Simulation summary

## bixbyite Al2O3 (Ia-3)
GGA-PBE results
crystallographic density Dx: 3.753 g/cm³
nearest-neighbor distance averaged over all atoms: 1.876 Å
unit-cell edge length a: 8.970 Å
average distance from the Al site to its 6 nearest neighbors: 1.934 Å
expt.: Al2O3 (phase not stated): density = 3.99 g/cm³ (theoretical density)

## NbMo3S6Se2 (P3m1)
PBE+D3(BJ) results
crystallographic density Dx: 5.580 g/cm³
nearest-neighbor distance averaged over all atoms: 2.437 Å
unit-cell edge length a: 3.218 Å
cell length c: 24.25 Å
average distance from the Mo site to its 6 nearest neighbors: 2.447 Å

## Y₃In₅N₈ (Cmm2)
DFT-LDA results
crystallographic density Dx: 7.656 g/cm³
nearest-neighbor distance averaged over all atoms: 2.312 Å
unit-cell edge length a: 6.657 Å
cell parameter along the b axis: 9.471 Å
cell length c: 6.556 Å
average distance from the In site to its 6 nearest neighbors: 2.337 Å

## cubic double perovskite strontium magnesium tungstate, +2.4% (001) biaxial strain
r2SCAN meta-GGA results
crystallographic density Dx: 6.198 g/cm³
nearest-neighbor distance averaged over all atoms: 2.112 Å
shortest O–neighbor distance in the first coordination shell: 1.908 Å
longest O–neighbour distance in the first coordination sphere: 2.115 Å
strain perpendicular to the (001) plane: -1.438 %

## titanium monosilicide (Fm3̄m)
GGA-PBEsol results
crystallographic density Dx: 3.947 g/cm³
nearest-neighbor distance averaged over all atoms: 2.519 Å
unit-cell edge length a: 5.037 Å
minimum nearest-neighbour distance for Ti: 2.519 Å
expt.: TiSi (orthorhombic, Pnma): density = 4.34 g/cm³ (printed as specific gravity)

## ScYAl₂O₆ (R3)
GGA-PBEsol results
crystallographic density Dx: 4.734 g/cm³
nearest-neighbor distance averaged over all atoms: 1.931 Å
unit-cell edge length a: 5.169 Å
cell length c: 12.91 Å
average distance from the Y site to its 6 nearest neighbors: 2.326 Å

## vanadium monosulfide (Fm3̄m)
GGA-PBEsol results
remark: not the ground state
crystallographic density Dx: 4.931 g/cm³
nearest-neighbor distance averaged over all atoms: 2.409 Å
unit-cell edge length a: 4.817 Å
average distance from the S site to its 6 nearest neighbors: 2.409 Å
expt.: VS (phase not stated): density = 4.89 g/cm³ (specific gravity)

## CAS2 (P3̄c1)
GGA-PBE results
crystallographic density Dx: 2.686 g/cm³
nearest-neighbor distance averaged over all atoms: 1.709 Å
unit-cell edge length a: 5.157 Å
cell length c: 14.93 Å
average distance from the Al site to its 4 nearest neighbors: 1.769 Å
expt.: CaAl2Si2O8 (anorthite, triclinic, P-1): density = 2.76 g/cm³